Calculated properties

| formula | space group | functional | result |
|---|---|---|---|
| Pd5SnSe | P4/mmm | r²SCAN | closest Pd–Se contact distance 2.58 Å; Pd–Pd nearest-neighbor distance 2.81 Å; closest Pd–Sn contact distance 2.81 Å |
| Cs2RbCrCl6 | Fm-3m | HSE06 | calculated electronic band gap 4.41 eV |
| BaAu2InSe4 | I222 | r2SCAN+rVV10 | mean Bader atomic volume of barium 26.4 Å^3; mean Bader atomic volume of gold 24.6 Å^3; mean Bader atomic volume of indium 19.1 Å^3; mean Bader atomic volume of selenium 29.9 Å^3 |
| Sc4MgNi5 | P4/mmm | r²SCAN | ρλ figure of merit along the worst transport axis 12.2 ×10⁻¹⁶ Ω m² |
| AuZnGa4 | P222 | r²SCAN | ΔEf 0.02 eV/atom |
| Cs2CaMgP2 | P-4m2 | r2SCAN+rVV10 | average Cs Bader charge 0.69 e; average Ca Bader charge 1.36 e; average Mg Bader charge 1.55 e; average P Bader charge -2.14 e |
| Co4NiPt5 | P4/mmm | r²SCAN | Js 0.97 T; spin polarization at the Fermi level -63 % |
| Mn5Ga6 | C2/m | r²SCAN | elastic constant C44 61.9 GPa; elastic constant C55 35.9 GPa; elastic constant C66 58.6 GPa; elastic constant C15 5.9 GPa; elastic constant C25 12.5 GPa; elastic constant C35 -32.8 GPa |
| Mg5Ga2Bi | I4/mcm | r²SCAN | electron occupation of the 6p subshell per bismuth atom 4.6; band center ε_6p − EF of occupied Bi states -3.13 eV |
| Mg4TiIn5 | P4/mmm | r²SCAN | closest Ti–In contact distance 3.03 Å; In–In nearest-neighbor distance 3.15 Å; Mg–Mg nearest-neighbor distance 3.15 Å |
| Mn2F7 | P-1 | r2SCAN+U+rVV10 | calculated electronic band gap 2.68 eV |
| Mn5CrO8 | C2/m | r2SCAN+U shifted to the HSE06 gap | calculated absorption onset relative to the band gap 0.21 eV; direct absorption onset at α = 10 μm⁻¹ 3.36 eV; 589 nm absorption coefficient due to k-conserving transitions 0.00 per μm; ideal solar cell efficiency η (thickness L = 0.5 μm, direct absorption) 8.5 % |
| Ca2NiCuN | P4/mmm | r²SCAN | C_abs/V of a small sphere in water (400–700 nm) 26 μm²/μm³; C_abs/V of a small sphere in water (700–1350 nm) 5.6 μm²/μm³ |
| CoFeRhS4 | P4122 | r²SCAN | plasma frequency 0.39 eV; RMS Fermi velocity 1.30 ×10⁵ m/s; figure of merit ρ0λ 534 ×10⁻¹⁶ Ω m²; minimum plasma frequency 0.30 eV; highest plasma frequency ωp in any direction 0.52 eV; product of bulk resistivity and mean free path (ρ0λ) along the optimal axis 341 ×10⁻¹⁶ Ω m² |
| Rb2KNaI4 | P2/m | r2SCAN+rVV10 | distance to the convex hull 17 meV per atom; cohesive energy (E_coh) 2.82 eV/atom; ρ 3.57 g/cm3; DFT+SOC formation energy -1.615 eV/atom |
| RaVN2 | Cmce | r2SCAN + spin-orbit coupling | bandgap (r2SCAN, SOC included) 0.18 eV |
| BiCd2O2(PO4) | Cmc2_1 | r²SCAN | me*[001] 0.47 m0; electron effective mass along [100] 1.2 m0; electron effective mass me* along the b direction 16 m0 |
| LaPd2 | Cmcm | r²SCAN | average La Bader charge 1.50 e; average Pd Bader charge -0.75 e |
| Sr3Lu4O9 | R3 | r²SCAN | elastic constant C15 -4.2 GPa |
| Zr2NiSi3 | Fmmm | r²SCAN | electron occupation of the 4d subshell per zirconium atom 3.2; band center ε_4d − EF of occupied Zr states -2.75 eV; electron occupation of the 3d subshell per nickel atom 8.9; band center ε_3d − EF of occupied Ni states -2.69 eV; electron occupation of the 3p subshell per silicon atom 3.0; band center ε_3p − EF of occupied Si states -4.42 eV |
| NaTa3O8 | Ibam | r2SCAN shifted to the HSE06 gap | zero-frequency electronic refractive index 2.17; high-frequency dielectric constant 4.73; refractive index n (λ = 589 nm) 2.23; long-wavelength Δn 0.092; 589 nm birefringence 0.107; reciprocal dispersive power 30 |
| Rb2ThCl4F2 | C2/m | r2SCAN+rVV10 shifted to the HSE06 gap | direct absorption onset at α = 1 μm⁻¹ 6.66 eV; calculated absorption onset relative to the band gap 0.34 eV; direct absorption onset at α = 10 μm⁻¹ 6.87 eV; 589 nm absorption coefficient due to k-conserving transitions 0.00 per μm; ideal solar cell efficiency η (thickness L = 0.5 μm, direct absorption) 0.0 % |
| Zr2VPd4As4 | Pm | r²SCAN | closest Pd–As contact distance 2.47 Å; closest V–As contact distance 2.49 Å; closest Zr–As contact distance 2.75 Å |
| Y3IrPd2Al3 | P-62m | r²SCAN | electron occupation of the 4d subshell per yttrium atom 2.0; band center ε_4d − EF of occupied Y states -2.40 eV; electron occupation of the 5d subshell per iridium atom 8.1; band center ε_5d − EF of occupied Ir states -2.90 eV; electron occupation of the 4d subshell per palladium atom 9.3; band center ε_4d − EF of occupied Pd states -3.65 eV |
| K2Y4Sn2S11 | P4/ncc | r2SCAN+rVV10 | energy separation ΔE to the next valence band 0.00 eV |
| Cs3K2OsO6 | C2/m | r²SCAN | magnetic moment 0.08 μ_B/atom |
| La3AuGa2 | P4/mmm | r²SCAN | Ga-site Vzz -3.62 ×10²¹ V/m²; electric field gradient asymmetry η at the gallium nucleus 0.00; absolute value of the nuclear quadrupole coupling constant of gallium 15.0 MHz; Ga NQR frequency ν_NQR (highest line) 7.48 MHz |
| In2S | R-3m | HSE06 | calculated electronic band gap 0.00 eV |
| Pt2Cu3 | R-3m | r²SCAN | average volume per atom 13.3 Å³/atom |
| Sr3RhO6 | C2/m | r²SCAN | magnetic moment 0.00 μ_B/atom |
| SrAgIO6 | P312 | r²SCAN | calculated minimum direct energy gap 0.77 eV; calculated Eg (with SOC) 0.69 eV |
| Ca2AgAu6 | P-3m1 | r²SCAN | ⟨ε2^inter⟩ (800–2500 nm) 39 |